Formula & Space group & System & Method & E$_{vac}$ − E$_{CBM}$ [eV] & experiment \\
\hline
CHKN$_{2}$(011) surface & P2$_{1}$2$_{1}$2$_{1}$ & top layer H, then NH, from the bulk band edges & HSE06 & 0.27 & - \\
GdAlO$_{3}$(11$\bar{2}$0) surface & R$\bar{3}$c & top layer 2 O, then O, from the bulk band edges & HSE06 & 1.19 & - \\
In$_{2}$GeSe(110) surface & I$\bar{4}$2d & top layer In, then GeSe, from the bulk band edges & HSE06 & 4.65 & - \\
BaIn$_{2}$As$_{2}$(210) surface & P2/m & top layer In, then 2 In, from the bulk band edges & HSE06 & 2.90 & - \\
Pd$_{2}$US$_{4}$(101) surface & I4$_{1}$/a & top layer S, then S and US, from the bulk band edges & HSE06 & 5.11 & - \\
bixbyite La$_{2}$O$_{3}$(201) surface & - & top layer La, then La and 2 O, from the bulk band edges & r2SCAN & 0.18 & La2O3 (P-3m1): electron affinity = 1.9 eV \\
InF$_{2}$(111) surface & C2/c & top layer F, then F and F, from the bulk band edges & HSE06 & 3.92 & - \\
Mg$_{3}$CdSe$_{4}$(210) surface & P$\bar{4}$3m & top layer half a layer of Mg, then 2 Se, from the bulk band edges & r2SCAN+rVV10 & 3.86 & - \\